compound; symmetry; case; functional; remark; result
an extra Be atom in amorphous W2C; -; relaxed from the largest voids, mean over sites; PBEsol on r2SCAN geometries; "not checked against measurements; a learned potential made the glass; the glass settled further at some sites"; solution energy referenced to bulk Be -0.46 eV
TS3 (aq.) of Si-O hydrolysis in cluster Si(OH)2F-OSi(OH)3 modelling SiO2 under acid, H3O⁺; -; "4 further explicit waters, etchant at 1 mol/L, associative path; at this point: H transfer"; ωB97M-V/SMD//B3LYP-D4; -; "Wiberg bond order (WBO) of the silicon–oxygen bond to the leaving group 0.41; IAO charge on the central Si atom 1.93 e; IAO partial charge of the leaving oxygen atom -0.93 e"
gaseous dicobalt octacarbonyl (Co2(CO)8); -; "C atom (bonded to O and 2 Co; one of 2 alike), in the isolated-molecule limit"; r2SCAN on r2SCAN+rVV10 geometries; -; "atoms-in-molecules (AIM) charge on C in the ground state 0.88 e; Bader charge on core-ionised C, counting the hole's positive charge 0.24 e"
Ti5Si3; P63/mcm; Ar migration by the interstitial mechanism; PBEsol on rescaled r2SCAN geometries; not checked against measurements; "[001] migration barrier ΔE_mig without zero-point vibrational energy (ZPVE) 2.08 eV; diffusion barrier along [001] with r2SCAN zero-point correction 2.08 eV"
wurtzite AlN; P63mc; S on N's site, charge 0, spin 1/2, about Cs symmetry, nucleus: Al with 4 N at 1.88 to 1.91 Å, 3.26 Å from the atom with the most spin; PBEsol on HSE06 geometries; the isotropic part lacks core polarization; "²⁷Al isotropic hyperfine coupling constant 58.3 MHz; ²⁷Al dipolar hyperfine coupling b (A∥ = a_iso + 2b) 1.01 MHz"
Hf0.5Zr0.5O2 on Si(001) with an interfacial SiO2 layer; -; "O atom (bonded to 2 Si at 1.59 to 1.72 Å with an angle of 149°; 2.3 Å from the defect's centre; 1.4 Å into the amorphous SiO2 from the Si/SiO2 interface at the channel's lower face) at interstitial H (charge -1; 2.5 Å into the amorphous SiO2 from the SiO2/Hf0.5Zr0.5O2 interface nearest the channel's lower face) in a stack"; HSE06 ΔSCF; "atoms' shifts narrowly missed their lab check; one small model of the interface; atoms move off their sites"; O 1s CLS vs. the same atom with the defect absent -1.86 eV
Ga7AlAs8; F-43m; Ni on Al's site, an ordered alloy; r2SCAN with HSE06 band edges; "a charge may not be stable; this method missed its lab check"; lowest stable charge state -2 e
a-SiO2 with OH coverage of 4.1 nm⁻²; -; "Si atom (in F2Si; bonded to 2 F, and to 2 O of the surface) of the adsorbed product of the step O-H* + O-SiF3* → (O)2SiF2* + HF (earlier: SiF4 binds at O-H and loses F as HF), coverage 0.69 × 10¹⁴ cm⁻²"; r2SCAN ΔSCF on r2SCAN+rVV10 geometries; "not checked against measurements; one small patch, and a learned potential made the glass; the surface is metastable, as it has a lower form; the product may have lower forms"; "Si 2p3/2 BE shift from Si with 4 bonded F neighbors in SiF4 vapor -1.79 eV; initial-state term of ΔEB(Si 2p3/2) relative to Si attached to 4 F in SiF4 gas -0.41 eV; electronic relaxation part of the silicon 2p3/2 XPS shift, referenced to Si attached to 4 F in SiF4 vapour -1.38 eV"
atomic B on the ferromagnetic Ni(100) surface; -; 1.8 B atoms/nm², most stable site; rev-vdW-DF2; -; "max. host atom displacement 0.13 angstrom; strain energy in the host matrix 0.20 eV"
hydroxylated wurtzite ZnO(0001), with 5.6 bridging OH per nm²; -; "surface Zn atom (bonded to 3 O, and to O of the adsorbate; 1.3 Å below the adsorbate-free surface's top heavy atom) beside the adsorbed product of the step O-ZnEt* + H2O2 → O-Zn(OEt)* + H2O (earlier: ZnEt2 binds at O-H and loses Et as C2H6), coverage 0.92 per nm²"; r2SCAN on r2SCAN+rVV10 geometries; "the slab has an unscreened polarization field; the product may have lower forms"; "atoms-in-molecules (AIM) charge on Zn in the ground state 1.28 e; Bader charge on core-ionised Zn, counting the hole's positive charge 1.86 e"
bond cleavage in AlH(CH3)2* yielding Al(CH3)2* and H* on the Al/Ni-terminated (110) facet of NiAl decorated with Ni adatoms at 22.4 nm⁻²; -; slab cell with a surface area of 0.94 nm²; harmonic transition-state theory on optB88-vdW//rev-vdW-DF2; "the same calculation in rev-vdW-DF2 missed its lab check on clean surfaces' barriers; the surface itself rearranges; the program warned about an electronic state; the layer rearranges into a higher form than its reference, and a lower one may exist; an adsorbed state may be short-lived; it may split as it lands"; "base-10 logarithm of the forward reaction rate constant in s⁻¹ at 200 °C 10.5; base-10 logarithm of the forward reaction rate constant in s⁻¹ at 300 °C 10.9; base-10 logarithm of the forward reaction rate constant in s⁻¹ at 400 °C 11.3"
In-Ga-Zn oxide (amorphous, 2:3:1 metal atomic ratio); -; "O atom (bonded to 1 In and 2 Ga; 3.53 Å from the defect) at interstitial H (charge -1; as H on metal; nearest metals In at 1.8 Å, In at 2.1 Å, Ga at 2.7 Å, Ga at 2.8 Å and In at 3.2 Å)"; r²SCAN; "such values missed their lab check; a learned potential made the glass; the structure isn't a minimum in HSE06; usually not the lowest form at this charge; includes a lasting rearrangement of the glass"; "NQCC C_Q for ¹⁷O 5.97 MHz; electric field gradient asymmetry parameter 0.61"
wurtzite GaN; P63mc; Mn on Ga's site next to interstitial F, charge +2, spin 1/2, about Cs symmetry, nucleus: Ga with 4 N at 1.93 to 2.04 Å, 3.24 Å from the atom with the most spin, mean of 2 alike; PBEsol on HSE06 geometries; may be spin-contaminated; "CQ(⁶⁹Ga) 26.0 MHz; Voronoi atomic spin population ρ 0.006 electrons"
clean platinum (111) surface; -; ordered monolayer of the alkyne C6H10 (R-C≡CH → RCC* + ½ H2, R = butyl); BEEF-vdW on rev-vdW-DF2 geometries; "not checked against measurements; a small difference, which magnifies errors; at one density or more, includes a rearrangement of the surface"; "ΔE per added molecule (3.75 → 4.28 molecules/nm², ΔE < 0 favorable) -1.3 eV; ΔE per added molecule (4.28 → 5.00 molecules/nm², ΔE < 0 favorable) 0.1 eV"
bare Mo(110) surface; -; "C atom (bonded to H and 2 C, and to Mo of the surface; one of 2 alike) of intact adsorbed Ru(EtCp)2, coverage 0.89 × 10¹⁴ cm⁻²"; r2SCAN ΔSCF on r2SCAN+rVV10 geometries; "its lab check passed, but had no case like this; partly dissociated, with a bond stretched by over 18%"; C 1s BE (vs. EF, one-point calibration to experiment) 283.71 eV
Ga2O3 in the amorphous state; -; "O atom (bonded to 3 Ga; 3.23 Å from the defect) at interstitial H (charge -1; as H on metal; nearest metals Ga at 1.6 Å, Ga at 1.9 Å, Ga at 2.9 Å, Ga at 3.0 Å and Ga at 3.4 Å)"; HSE06 on r2SCAN geometries; "such values missed their lab check; a learned potential made the glass; usually not the lowest form at this charge; includes a lasting rearrangement of the glass"; NQCC C_Q for ¹⁷O 4.37 MHz
ligand-exchange pathway from YCl3 + Al(C2H5)3 to Y(C2H5)Cl2 + Al(C2H5)2Cl in the gas phase; -; -; PBE0-D3(BJ)//ωB97X-D3(BJ); not checked against measurements; heat of reaction ΔH at 298 K 47.4 kJ mol⁻¹
a free-standing (110) film of 2 cation layers cut from α-PbO2-type (Pbcn) SnO2; -; indexed on a 4.7 × 5.7 × 5.2 Å cell, bare; r2SCAN+rVV10; "the same calculation in HSE06 missed its lab check; the k-mesh can miss a band edge"; IE from the bulk valence band edge (two-face mean) 8.09 eV
alpha-Al2O3; R-3c; Hf on Al's site next to interstitial H, charge -2, atom: Hf with 1 H at 1.83 Å, 6 O at 2.05 to 2.26 Å and 1 Al at 2.56 Å, part of the defect; HSE06 ΔSCF on r2SCAN geometries; "such values missed their lab check, which had only other elements; the frozen core may make Hf's shifts 10 to 20% too large"; ΔEB(Hf 4f) relative to Hf_Al (q = +1) -4.29 eV
diamond (C); -; Bi_{C} defect, charge-neutral, 1 unpaired spin; PBEsol (partly with r2SCAN force constants) + T-matrix and Boltzmann transport; "the same calculation in r2SCAN missed its lab check; leaves out scattering by the defect's spin or reorientation; from a small supercell, whose images affect the defect strongly"; "defect concentration at which κ_latt(300 K) is 10% below its defect-free value 1e+18 cm^-3; defect concentration at which κ_latt(300 K) is 50% below its defect-free value 1.5e+19 cm^-3"
the transition state of the gas-phase ligand exchange Ga(CH3)3 + SiF4 → Ga(CH3)2F + SiF3CH3; -; singlet path; ωB97X-D3(BJ); -; "modulus of the imaginary frequency ω‡ 52 cm-1; Hirshfeld fragment charge (first reactant) 0.32 e"
Al3Pb surface alloy on Al(111), confined to the top layer; -; -; GGA-PBEsol; the added element's arrangement is assumed; WF 3.9 eV
ordered Hf0.5Zr0.5O2; #7; nearest-neighbor Al_{Zr}–Ta_{Hf} pair, polar orthorhombic phase, Hf and Zr in alternate (001) planes, charge +1, spin 1/2, about C1 symmetry, nucleus: Hf with 7 O at 2.01 to 2.32 Å, 2.32 Å from the atom with the most spin; DD-PBE0 on HSE06 geometries; "hardly checked against measurements for such a metal; a lower, rearranged state exists; the isotropic part lacks core polarization"; "¹⁷⁷Hf isotropic hyperfine parameter a_iso -10.4 MHz; ¹⁷⁷Hf anisotropic hyperfine parameter b (A∥ = a + 2b) -0.18 MHz"
originally bare (010) face of alpha-MoO3 with 0.8 oxygen atoms removed per square nanometer and 2 Cl put in place of each; -; reaction O(surface) + Cl2(g) → 2 Cl(surface) + 1/2 O2(g), 1.29 nm² slab cell; HSE06//r2SCAN+rVV10; "not checked against measurements; a rebuilt layer, which a real surface needn't reach; the slab may be too thin"; mean ΔE_rxn from zero up to this coverage 1.58 eV